Calculated properties

According to DFT (r2SCAN), B20 GaPt has a density of 14.78 g/cm³, an energy above competing phases of 32 meV/atom, a cohesive energy of 4.94 eV/atom and a states at Fermi level of 0.21 per eV per atom.

According to hybrid DFT (HSE06), tetragonal SnMgNa2Se4 (P4/nbm) has a calculated least direct gap of 2.00 eV.